First-principles data

MgPbSSe [P-6m2, hexagonal], sulfur-site phosphorus (next to 6 Mg), 1/8 substitution / PBEsol (remark: doubtful) / substitutional energy: 2.54 eV
Mg2Zr3O8 [C2/m, monoclinic], zirconium-site vanadium (site 2 of 2), 1/6 substitution / HSE06 (remark: doubtful: it includes the strain energy of another functional's geometry) / substitutional energy: 2.93 eV
copper zinc tin selenide (Cu2ZnSnSe4) [I-42m, tetragonal], copper-site tungsten, 1/8 substitution / r²SCAN+rVV10 (remark: doubtful: it includes the strain energy of another functional's geometry) / substitutional energy: 3.46 eV
La2PdAu3Ge4 [C222, orthorhombic], gold-site copper (4-fold site), 1/9 substitution / HSE06 (remark: doubtful: it includes the strain energy of another functional's geometry) / substitutional energy: 0.20 eV